SiSn [Cm], neutral vacancy on the tin sublattice (site 5 of 5), supercell of 30 atoms by LDA → DOS within ~0.4 eV of E_F 0.219 states/eV per atom
Zr3SnS8 [P-3m1] by WC → DOS within ~0.4 eV of E_F 0.133 states/eV per atom
Ba2Mn3As2O2 [I-4m2], germanium at the arsenic position, on 1 of 8 sublattice sites by PBEsol → DOS within ~0.4 eV of E_F 0.363 states/eV per atom, total spin moment per cell 17.8 μB, largest atomic spin magnetic moment 3.484 μB
Si7CGe6 [Cm], gallium at the silicon position (site 3 of 7), 14.3% Ga doping by revPBE → DOS within ~0.4 eV of E_F 0.157 states/eV per atom
CoPtSi2 [Pmn2_1], neutral interstitial hydrogen, supercell of 32 atoms by PBE → DOS within ~0.4 eV of E_F 0.248 states/eV per atom
platinum digermanide [Pnnm], +1% biaxial strain in the (100) plane by r²SCAN → DOS within ~0.4 eV of E_F 0.378 states/eV per atom
Co3NiSi8 [Cmmm], ruthenium at the cobalt position (site 2 of 2), on 1 of 6 sublattice sites by vdW-DF → DOS within ~0.4 eV of E_F 0.290 states/eV per atom
SnSi2Ge3 [P3m1] by r²SCAN → DOS within ~0.4 eV of E_F 0.064 states/eV per atom
InGa3N2As2 [Amm2] by PBE+D3(BJ) → DOS within ~0.4 eV of E_F 0.155 states/eV per atom
hcp osmium, substitutional ruthenium dopant, on 1 of 36 sublattice sites by r²SCAN → DOS within ~0.4 eV of E_F 0.569 states/eV per atom
SnGeSi [P3m1], neutral vacancy on the germanium sublattice (next to 1 Ge and 3 Sn), supercell of 24 atoms by r²SCAN → DOS within ~0.4 eV of E_F 0.191 states/eV per atom
In2Fe2CSe [P4mm], antimony at the selenium position, on 1 of 4 sublattice sites by PBE → DOS within ~0.4 eV of E_F 0.630 states/eV per atom
CrNbC2 [R-3m] by PBEsol → DOS within ~0.4 eV of E_F 0.568 states/eV per atom, spin polarization around the Fermi energy 33.08 %, largest atomic spin magnetic moment 1.730 μB
InAlTe3 [R-3], lead at the aluminum position, on 1 of 6 sublattice sites by rev-vdW-DF2 → DOS within ~0.4 eV of E_F 0.191 states/eV per atom
FeNiAs4 [R-3m], aluminum at the iron position, on 1 of 4 sublattice sites by PBEsol → DOS within ~0.4 eV of E_F 0.504 states/eV per atom
TaWMo2Se8 [P3m1], neutral vacancy on the selenium sublattice (site 8 of 8), supercell of 36 atoms by PBE+D3(BJ) → DOS within ~0.4 eV of E_F 0.258 states/eV per atom
pyrite-type nickel disulfide [Pa-3], platinum at the nickel position, on 1 of 8 sublattice sites by SCAN → DOS within ~0.4 eV of E_F 0.301 states/eV per atom, spin polarization around the Fermi energy -64.44 %, total spin moment per cell 11.99 μB, largest atomic spin magnetic moment 1.357 μB
GaAlPSb [R3m], carbon at the phosphorus position, on 1 of 7 sublattice sites by LDA → DOS within ~0.4 eV of E_F 0.119 states/eV per atom
PdNiSi2 [Pmn2_1], iron at the palladium position, on 1 of 8 sublattice sites by r²SCAN → DOS within ~0.4 eV of E_F 0.271 states/eV per atom
RbAu4In2 [I4/mcm] by PBE+D4 → DOS within ~0.4 eV of E_F 0.330 states/eV per atom
L12 Cu3Ag [Pm-3m], neutral vacancy on the copper sublattice, supercell of 32 atoms by PBEsol → DOS within ~0.4 eV of E_F 0.308 states/eV per atom
NbWS2Se2, arsenic at the selenium position (next to 2 Nb and 1 W) in a sheet, +1.6% in-plane biaxial strain, 25% As doping by SCAN → DOS within ~0.4 eV of E_F 0.430 states/eV per atom
Hf2ZrSe3Te3 [P3m1], Ta substituting for Hf (site 2 of 2), 1 in 8 by PBE+D3(BJ) → DOS within ~0.4 eV of E_F 0.279 states/eV per atom
1T-PtSe2 [P-3m1], P substituting for Se, 16.7% P by LDA (remark: doubtful: the average over energy may be far from the value at the Fermi level itself, and can even change the other way) → DOS within ~0.4 eV of E_F 0.250 states/eV per atom